Calculated properties

## SiO$_{2}$(101) (α-cristobalite, single SiOH: 4.9 nm⁻²), C atom (bonded to H, 2 C and Ga; one of 3 alike) of intact adsorbed Ga(iPr)3, areal coverage of 0.61 per square nanometer
r2SCAN+rVV10 results
bond length C-H: 1.10 Å
bond length C-C: 1.53 Å
bond length C-Ga: 2.00 Å
height above the adsorbate-free surface's top heavy atom: 2.8 Å